First-principles data

1. GdY17FeGa5O36 (space group Cm): r2SCAN meta-GGA density ρ 5.51 g cm⁻³, energy above the convex hull of competing phases 4 meV atom⁻¹, E_coh 6.68 eV/atom
2. K3Y3AgMg3CdAlSe5S7 (space group P1): r²SCAN+rVV10 density ρ 3.60 g cm⁻³, energy above the convex hull of competing phases 45 meV atom⁻¹, E_coh 4.34 eV/atom
3. In15IrV15AsO64 (space group P1): r2SCAN meta-GGA density ρ 5.92 g cm⁻³
4. Sr8NiFe6RhO24 (space group Pm-3m): r2SCAN meta-GGA density ρ 5.82 g cm⁻³, E_coh 5.19 eV/atom, electronic DOS g(EF) 0.271 per eV per atom
5. BaCaSb (space group I4/mmm): r²SCAN+rVV10 density ρ 4.44 g cm⁻³, E_coh 3.56 eV/atom, electronic DOS g(EF) 0.206 per eV per atom
6. Li4SrCa3Al4N8 (space group P1): r2SCAN meta-GGA density ρ 3.22 g cm⁻³, energy above the convex hull of competing phases 20 meV atom⁻¹, E_coh 4.53 eV/atom
7. WTeSe (space group Pnnm): r2SCAN meta-GGA density ρ 8.81 g cm⁻³, energy above the convex hull of competing phases 31 meV atom⁻¹, E_coh 4.59 eV/atom
8. Na3SrTa4O12 (space group Im-3): r2SCAN meta-GGA density ρ 7.37 g cm⁻³, energy above the convex hull of competing phases -9 meV atom⁻¹, E_coh 6.53 eV/atom, electronic DOS g(EF) 0.15 per eV per atom
9. YSc15SnSi15O56 (space group P1): r2SCAN meta-GGA density ρ 4.43 g cm⁻³, energy above the convex hull of competing phases 84 meV atom⁻¹, E_coh 6.69 eV/atom
10. Rh2InH2 (space group I4/mmm): r²SCAN+rVV10 density ρ 10.20 g cm⁻³, energy above the convex hull of competing phases 11 meV atom⁻¹, E_coh 4.02 eV/atom, electronic DOS g(EF) 0.27 per eV per atom
11. NbPd (space group P4/mmm): r2SCAN meta-GGA density ρ 10.28 g cm⁻³, E_coh 5.57 eV/atom, electronic DOS g(EF) 0.792 per eV per atom
12. Th4TiN5 (space group Immm): r2SCAN meta-GGA density ρ 10.83 g cm⁻³, energy above the convex hull of competing phases 46 meV atom⁻¹, E_coh 6.96 eV/atom, electronic DOS g(EF) 0.42 per eV per atom